| crystal | system | method | remark | shortest bond from adsorbate F to surface Zr [Å] | shortest bond from adsorbate W to surface O [Å] | largest change in W-F bond length on adsorption [Å] |
|---|---|---|---|---|---|---|
| adsorption structure of WF$_{6}$ on bare, non-hydroxylated m-ZrO$_{2}$($\bar{1}$11) | coverage 0.75 per nm², intact | r²SCAN+rVV10 | at best metastable, as a reacted form is lower in r2SCAN+rVV10 | 2.16 | 1.86 | 0.239 |